Computed values

hybrid DFT (HSE06) gives the zircon-type HoAsO4 (110) surface (7.5 Å film) a net magnetic moment μ of 0.67 μ_B/atom.

AM05 predicts that a neutral Mg monovacancy (VMg) (next to 4 In and 6 Mg) in Mg7In2Ga (space group P3m1, No. 156) (70-atom cell, from the pure elements) (remark: doubtful: it includes the strain energy of another functional's geometry) has a ΔEf of 0.40 eV.

DFT (PBEsol) gives the UCu2Si2 (100) surface (space group I4/mmm, No. 139) (3.9 Å film) a vacuum work function of 4.08 eV.

PET-OMAD-S (machine-learned potential) predicts that the Zn2ZrGe2 (001) surface (space group Cmcm, No. 63) (9.5 Å film) has a surface energy of 1.39 J/m2.

hybrid DFT (HSE06) predicts that ScNiAl2 (space group Cmcm, No. 63) has an average DOS within approximately ±0.2 eV of the Fermi level of 0.314 states/eV per atom.

hybrid DFT (HSE06) predicts that a neutral Ge-on-Si antisite (GeSi) (site 6 of 8) in ordered Sn0.1Ge0.1Si0.8 (space group P1, No. 1) (30-atom cell, from the pure elements) (remark: doubtful: it includes the strain energy of another functional's geometry) has a ΔEf of 0.00 eV.

DFT (r2SCAN) gives the (001) surface of Al2MoO6 (space group P42/mnm) (4.3 Å film) a surface energy of 2.01 J/m2.

HSE03 predicts that the (110) surface of NbP2 (space group C2/m) (6.0 Å film) has a vacuum work function of 5.01 eV.